DFT results

Formula  Space group  Case  Theory  Remark  Result
cubic AsGa  F$\bar{4}$3m  nickel on the gallium sublattice at the As-core 30° Shockley partial dislocation, Burgers vector 1/6⟨112⟩, line along ⟨110⟩, glide plane (111), core structure: glide set, with its core atoms paired along the line, one defect per 16.0 Å of line  r2SCAN  this method missed its lab check in Si; includes the potential of a charged line, which depends on the cell  binding energy to the dislocation (positive if they attract, charge -1) 0.61 eV
cubic InP  F$\bar{4}$3m  Cu_In substitutional defect at a 30° Shockley partial with In core, Burgers vector 1/6⟨112⟩, line along ⟨110⟩, glide plane (111), core structure: glide set, with its core atoms paired along the line, one defect per 16.7 Å of line  HSE06 on r2SCAN geometries  the same calculation in r2SCAN missed its lab check in Si  binding energy to the dislocation (positive if they attract, Fermi level 65% of the way up the gap, charge 0 at the core and -2 in the bulk) 1.51 eV; binding energy to the dislocation (positive if they attract, charge 0) 2.41 eV
cubic GaSb  F$\bar{4}$3m  Ge_Sb substitutional defect at a 30° Shockley partial with Sb core, Burgers vector 1/6⟨112⟩, line along ⟨110⟩, glide plane (111), core structure: glide set, with its core atoms paired along the line, one defect per 17.3 Å of line  HSE06 on r2SCAN geometries  the same calculation in r2SCAN missed its lab check in Si; includes the potential of a charged line, which depends on the cell; an electronic state is unsure  binding energy to the dislocation (positive if they attract, charge -1) 0.29 eV
cubic CSi  F$\bar{4}$3m  molybdenum on the silicon sublattice at the C-core 90° Shockley partial dislocation, Burgers vector 1/6⟨112⟩, line along ⟨110⟩, glide plane (111), core structure: glide set, with the double-period reconstruction, one defect per 12.3 Å of line  dielectric-dependent r2SCAN hybrid on r2SCAN geometries  the same calculation in r2SCAN missed its lab check in Si  binding energy to the dislocation (positive if they attract, Fermi level at mid-gap, charge 0 at the core and +1 in the bulk) 1.49 eV
cubic Pt  Fm$\bar{3}$m  substitutional Re (Pt site) at the 1/2⟨110⟩ dislocation of 60° character, 1/2⟨110⟩(111) slip system, dislocation line along ⟨110⟩, one defect every 8.3 Å along the dislocation  RPBE on PBEsol geometries  the same calculation in r2SCAN missed its lab check in other metals; only the best place tried, as it's hardly bound or is repelled  binding energy to the dislocation (positive if they attract) -0.02 eV
cubic Ta  Im$\bar{3}$m  sulfur interstitial at a screw dislocation with Burgers vector b = 1/2⟨111⟩, Burgers vector b = 1/2⟨111⟩, ξ = ⟨111⟩, linear defect density of 1 per 8.5 Å  r2SCAN on PBEsol geometries  this method missed its lab check  binding energy to the dislocation (positive if they attract) 0.75 eV
cubic Si  Fd$\bar{3}$m  Mg_i at the undissociated 60° dislocation core, Burgers vector 1/2⟨110⟩, line along ⟨110⟩, glide plane (111), core structure: glide set, with a 5/7 ring and its core atoms paired along the line, one defect per 15.4 Å of line  r2SCAN  this method missed its lab check  binding energy to the dislocation (positive if they attract, charge +2) 1.07 eV; binding energy to the dislocation (positive if they attract, charge +1) 1.52 eV
cubic AlP  F$\bar{4}$3m  Cu_Al substitutional defect at a 30° Shockley partial with Al core, Burgers vector 1/6⟨112⟩, line along ⟨110⟩, glide plane (111), core structure: glide set, with its core atoms paired along the line, one defect per 15.5 Å of line  dielectric-dependent r2SCAN hybrid on r2SCAN geometries  the same calculation in r2SCAN missed its lab check in Si  binding energy to the dislocation (positive if they attract, Fermi level 55% of the way up the gap, charge 0 at the core and -1 in the bulk) 2.02 eV
hexagonal GaN  P6$_3$mc  Be_Ga at a c-type screw threading dislocation, [0001] Burgers vector, [0001] line, energetically preferred core among those found, defect–defect distance along the line 10.4 Å  r2SCAN  this method missed its lab check in Si; the core shifts or is rebuilt, so it depends on the defects' spacing  binding energy to the dislocation (positive if they attract, Fermi level 1.02 eV above the valence band) 1.87 eV; binding energy to the dislocation (positive if they attract, Fermi level 2.25 eV above the valence band) 1.16 eV
cubic W  Im$\bar{3}$m  W-site Ga at an edge dislocation with b ∥ ⟨100⟩, ⟨100⟩(011) slip system, dislocation line along ⟨011⟩, one defect every 8.9 Å along the dislocation  PBEsol  the same calculation in r2SCAN missed its lab check  binding energy to the dislocation (positive if they attract) 1.70 eV
hexagonal OZn  P6$_3$mc  Hg_Zn at a c-type screw threading dislocation, [0001] Burgers vector, [0001] line, energetically preferred core among those found, defect–defect distance along the line 10.4 Å  HSE06 on r2SCAN geometries  the same calculation in r2SCAN missed its lab check in Si  binding energy to the dislocation (positive if they attract, charge 0) 1.23 eV
cubic AsB  F$\bar{4}$3m  Li_i at the 30° As-core Shockley partial, Burgers vector 1/6⟨112⟩, line along ⟨110⟩, glide plane (111), core structure: glide set, with its core atoms paired along the line, one defect per 13.5 Å of line  dielectric-dependent r2SCAN hybrid on r2SCAN geometries  the same calculation in r2SCAN missed its lab check in Si; the core shifts or is rebuilt, so it depends on the defects' spacing; includes the potential of a charged line, which depends on the cell  binding energy to the dislocation (positive if they attract, Fermi level at mid-gap, charge -1 at the core and +1 in the bulk) 1.09 eV